* AsH$_{3}$(ads) on clean Cu(111), coverage 1.14 × 10¹⁴ cm⁻², molecular state: RPBE shortest bond from adsorbate As to surface Cu 2.49 Å